| Compound | Symmetry | System | Method | Scalar surface stress ½ Tr f (positive if tensile) [N/m] |
|---|---|---|---|---|
| monoclinic LaAsO(011) surface | No. 11 | outermost layer As, subsurface O | r2SCAN | 0.3 |
| orthorhombic AuSn(001) surface | No. 62 | outermost layer AuSn, subsurface AuSn | r2SCAN | 0.9 |
| Mg5Ga2 | Ibam | (021) surface, ending in Mg over Mg and MgGa2 | r2SCAN | 1.0 |
| alpha-Sr₂GeN₂(100) surface | - | outermost layer Ge, subsurface N | r2SCAN | 0.9 |
| MnCo2Al4 | R-3m | (01-12) surface, ending in half a plane of Mn over Al | r2SCAN | 1.7 |
| Hf2Hg | I4/mmm | (103) surface, ending in Hf2Hg over Hf2Hg | r2SCAN | 2.4 |
| Dy2Al3Si2 | C2/m | (001) surface, ending in Si over Dy | r2SCAN | 2.3 |
| antiperovskite Sc3AlC | Pm-3m | (110) surface, ending in half a plane of Sc over ScAlC | r2SCAN | 1.0 |
| monoclinic Rb₃NaTiO₄(100) surface | No. 14 | outermost layer Rb, subsurface O | r2SCAN | 0.1 |
| D023 HfAl₃(114) surface | No. 139 | outermost layer HfAl₃, subsurface HfAl₃ | r2SCAN | 2.2 |
| triclinic C₁₃H₁₀CdFNO₅(011) surface | No. 2 | outermost layer H, subsurface CH₂ | r2SCAN+rVV10 | 0.1 |
| tetragonal Ta₄Rh₅(100) surface | No. 139 | outermost layer half a plane of Ta₂Rh, subsurface 2 Rh | r2SCAN | 3.2 |
| Ba5LaO6 | C2/m | (10-1) surface, ending in O over Ba5LaO4 | r2SCAN | 1.7 |
| monoclinic NbTe₂(401̄) surface | No. 12 | outermost layer Te, subsurface Te, Te, Nb and Nb | r2SCAN+rVV10 | 0.5 |
| monoclinic AgAuS₄(110) surface | No. 13 | outermost layer S, subsurface S | r2SCAN | 0.1 |
| tetragonal YAu₂GaAl(100) surface | No. 129 | outermost layer YAu₂GaAl, subsurface YAu₂GaAl | r2SCAN | 1.0 |
| cubic MnTiF₆(100) surface | No. 225 | outermost layer F, subsurface MnTiF₄ | r2SCAN+U | 0.9 |
| orthorhombic MgHg₃Te₄(010) surface | No. 31 | outermost layer Hg₂Te₂, subsurface MgHgTe₂ | r2SCAN+rVV10 | 0.2 |
| Tutton salt Rb₂Ni(SeO₄)₂·6H₂O(102̄) surface | - | outermost layer half a plane of H, subsurface half a plane of H and H | r2SCAN+U | 0.4 |
| orthorhombic Ba₆Bi₃O(010) surface | No. 36 | outermost layer 2 Ba, subsurface Ba and 2 Bi | r2SCAN+rVV10 | 0.1 |
| tetragonal MgPd₅Te(001) surface | No. 123 | outermost layer half a plane of Te, subsurface 2 Pd | r2SCAN | 1.7 |
| Ca2InN | Cmcm | (021) surface, ending in half a plane of Ca over N | r2SCAN | 0.7 |
| rhombohedral SnP₃(011̄2) surface | No. 166 | outermost layer half a plane of Sn, subsurface P | r2SCAN | -0.5 |
| LaIr2B2C | I4/mmm | (112) surface, ending in B over LaIr2C | r2SCAN | 2.0 |